Simulation summary

According to DFT-r2SCAN, trigonal PdRh2Al3 in P-3m1 has a density of states within about 0.4 eV of the Fermi level of 0.473 states/eV per atom. At the DFT (LDA) level, orthorhombic Fe3MnB2 in Fmm2 shows a density of states within about 0.4 eV of the Fermi level of 1.097 states/eV per atom, a spin polarisation near the Fermi level of 8.18 % and a largest spin moment on one atom of 1.760 μB. According to HSE06+D3(BJ), trigonal Sn4ZrS9Te in P3m1 has a density of states within about 0.4 eV of the Fermi level of 0.102 states/eV per atom, a shear modulus (Hill average) of 24.59 GPa, a Young's modulus (Hill average) of 61.59 GPa, an elastic constant C11 of 125.2 GPa, an elastic constant C12 of 37.39 GPa and an elastic constant C13 of 15.86 GPa. According to DFT-PBEsol, trigonal WSi5C6 in P3m1 has a density of states within about 0.4 eV of the Fermi level of 0.181 states/eV per atom, a shear modulus (Hill average) of 153.5 GPa, a Young's modulus (Hill average) of 376.0 GPa, an elastic constant C11 of 468.2 GPa, an elastic constant C12 of 125.9 GPa and an elastic constant C13 of 84.93 GPa. According to DFT-HSE06, orthorhombic Co2RuSi2 in Fmmm has a density of states within about 0.4 eV of the Fermi level of 0.588 states/eV per atom and a highest zone-centre vibration of the computed cell of 547.0 cm⁻¹. At the DFT-HSE06 level, Hf3Fe2Ni in P4/mmm shows a density of states within about 0.4 eV of the Fermi level of 0.449 states/eV per atom. According to DFT (LDA), Hf2Ti2Al3 in P6/mmm has a density of states within about 0.4 eV of the Fermi level of 0.598 states/eV per atom. At the BEEF-vdW level, monoclinic HfZrCo2Cd in C2 shows a density of states within about 0.4 eV of the Fermi level of 0.940 states/eV per atom. According to DFT-HSE06, tetragonal W2Mo2Si7Ge in I4mm has a density of states within about 0.4 eV of the Fermi level of 0.066 states/eV per atom. According to DFT-HSE06, Sc2NiZn in Cmmm has a density of states within about 0.4 eV of the Fermi level of 0.501 states/eV per atom. At the WC level, monoclinic ZrTiTa4Mo6 in C2/m (P = 7.5 GPa) shows a density of states within about 0.4 eV of the Fermi level of 0.973 states/eV per atom. At the DFT-PBEsol level, monoclinic BaPtAlIn in Cm (remark: doubtful) shows a density of states within about 0.4 eV of the Fermi level of 0.606 states/eV per atom.